Calculated properties

demicheleite-(I) (bismuth thioiodide) was studied in DFT-LDA, where its conduction-band effective mass equals 0.26 mₑ.
Within GFN1-xTB (tight binding), beta-trisilicon tetranitride ((10-10) plane strained biaxially by -1%) is found to have a conduction-band effective mass of 1.24 mₑ. As measured, Si3N4 (amorphous) has an electron mass of 0.5 m_e (film, approximate value).
Within vdW-DF-cx, ordered Hg0.2Zn0.8Te [I-4] is found to have a conduction-band effective mass of 0.05 mₑ.
Al1 In1 S3 [R-3c] was studied in mBJ, where its conduction-band effective mass equals 0.20 mₑ.
cubic cesium trichlorogermanate was studied in DFT (PBEsol), where its conduction-band effective mass equals 0.12 mₑ.
tetragonal hafnium(IV) oxide was studied in DFT (PBE), where its conduction-band effective mass equals 0.82 mₑ.
Within DFT-LDA, Pt1 S6 Sn2 [P-3m1] is found to have a conduction-band effective mass of 0.40 mₑ.
Within DFT (PBEsol), ordered ZrSi0.5Ge0.5O4 [Pmmm] (ε_biax = -1.5% in the (010) plane, all other strains zero) is found to have a conduction-band effective mass of 0.52 mₑ.
O8 Ta1 Ti2 V1 [Cm] was studied in r2SCAN meta-GGA, where its conduction-band effective mass equals 2.21 mₑ.
Within WC, Be1 Cd2 Hg1 S4 [Pmm2] is found to have a conduction-band effective mass of 0.14 mₑ.
A sheet of Ga2 In4 S1 Se5 was studied in PBE+D3, where its conduction-band effective mass equals 0.19 mₑ.
BaSnN2C2S2Cl2 [Pm] (+1.6% biaxial strain in the (001) plane) was studied in DFT (PBE), where its conduction-band effective mass equals 0.88 mₑ.
Within AM05, Al2 O6 Sc1 Y1 [Imm2] is found to have a conduction-band effective mass of 1.45 mₑ.
Within DFT (PBE), orthorhombic lanthanum orthotantalate ((001) plane strained biaxially by +1.5%) is found to have a conduction-band effective mass of 1.04 mₑ.
α-quartz SiO2 [P3121] (+1.5% biaxial strain in the (0001) plane, other dimensions held) was studied in DFT (PBE), where its conduction-band effective mass equals 0.50 mₑ. In the lab, SiO2 (amorphous) shows an electron mass of 0.5 m_e (film, tunnelling effective mass, thermally grown thin oxide, Fowler-Nordheim tunnelling).
Hf1 Mg4 O8 Sn1 [P2/m] was studied in r2SCAN meta-GGA, where its conduction-band effective mass equals 0.43 mₑ.
Within DFT (PBE), Cu1 Ga1 O4 Si1 [Cc] ((001) plane strained biaxially by +0.5%) is found to have a conduction-band effective mass of 1.43 mₑ.
Within r2SCAN meta-GGA, HfSiO4 [P-6m2] is found to have a conduction-band effective mass of 0.65 mₑ.
Within GLLB-SC, arsenopyrite-type RuSbS is found to have a conduction-band effective mass of 1.63 mₑ.
aluminum trihydride (AlH3) [R-3c] ([0001] axis strained uniaxially by +2%) was studied in DFT-LDA, where its conduction-band effective mass equals 0.30 mₑ.
Within r2SCAN meta-GGA, O3 Si1 Sn1 [Pm-3m] is found to have a conduction-band effective mass of 0.33 mₑ.
Within DFT (PBEsol), ordered Ge0.1Si0.9 [R3m] (ε_biax = +3% in the (0001) plane, all other strains zero) is found to have a conduction-band effective mass of 0.28 mₑ.
ordered In0.5Sc0.5N [P3m1] was studied in DFT (PBE), where its conduction-band effective mass equals 0.21 mₑ.
Within GLLB-SC, ordered W0.75Mo0.25Se2 [Pmm2] (1.5 GPa) (remark: doubtful) is found to have a conduction-band effective mass of 0.69 mₑ.
Within GLLB-SC, HfZrO4 [Pc] (at 8 GPa) is found to have a conduction-band effective mass of 1.57 mₑ.
Within DFT (PBEsol), Zn2GeSiN4 [Pc] is found to have a conduction-band effective mass of 0.24 mₑ.
Within PBE+D3(BJ), Bi1 Cu1 Se3 Sr1 [Cmcm] (in the SrBiCuS3 lattice) (remark: doubtful) is found to have a conduction-band effective mass of 0.28 mₑ.
Al1 N4 Y3 [Cm] was studied in DFT (PBEsol), where its conduction-band effective mass equals 0.31 mₑ.
Within DFT-LDA, CaZn3O4 [Amm2] (-2% biaxial strain in the (010) plane) is found to have a conduction-band effective mass of 0.25 mₑ.
Sc3In2AlN6 [C2/m] (+3% biaxial strain in the (001) plane) was studied in DFT (PBE) (remark: doubtful), where its conduction-band effective mass equals 0.65 mₑ.
Within r2SCAN meta-GGA, Ag1 Ga1 S1 Se1 [I2_12_12_1] ((001) plane strained biaxially by -3%) is found to have a conduction-band effective mass of 0.14 mₑ.
Cs1 H1 I1 Na1 [P4mm] was studied in revPBE, where its conduction-band effective mass equals 0.50 mₑ.